Calculated properties

Compound; Symmetry; System; Functional; Remark; Result; measured
L12 Pd₃Ti; Pm-3m; with the lattice vectors of FePd₃; r2SCAN+rVV10; -; mean Fermi velocity 2.884 10⁵ m/s; -
Li-Ag-Ga compound LiAgGa₂; Fm-3m; -; PBE; doubtful; mean Fermi velocity 11.69 10⁵ m/s; -
fcc elemental silver; -; -; PBEsol; -; "mean Fermi velocity 14.16 10⁵ m/s; Drude plasma energy (mean over directions) 9.204 eV; resistivity times mean free path, ρλ (mean over directions) 8.339 10⁻¹⁶ Ω m²"; plasma energy = 9 eV (approximate, Drude plasma energy)
Au-Ag-Sn compound AuAgSn; R3m; -; PBE; doubtful; mean Fermi velocity 9.228 10⁵ m/s; -
dhcp La; P63/mmc; -; PBEsol; doubtful; mean Fermi velocity 2.468 10⁵ m/s; -
Cu-Ti compound CuTi; Pm-3m; with the lattice vectors of CuZr; RPBE; -; "mean Fermi velocity 2.942 10⁵ m/s; largest spin moment on one atom 0.869 μB"; -
PbVN2; R-3m; -; PBEsol; -; mean Fermi velocity 4.656 10⁵ m/s; -
SbTe; P6₃/mmc; -; MS2; -; mean Fermi velocity 5.282 10⁵ m/s; -
B2 IrAl; Pm-3m; -; r2SCAN; -; "mean Fermi velocity 5.046 10⁵ m/s; Drude plasma energy (mean over directions) 4.317 eV; resistivity times mean free path, ρλ (mean over directions) 24.51 10⁻¹⁶ Ω m²"; -
Cu-Pb compound Cu₃Pb; P-6m2; -; PBEsol; doubtful; mean Fermi velocity 8.097 10⁵ m/s; -
CrP; P63/mmc; -; LDA; doubtful; mean Fermi velocity 3.592 10⁵ m/s; -
CrB-type strontium monosilicide; Cmcm; -; LDA; doubtful; mean Fermi velocity 3.590 10⁵ m/s; -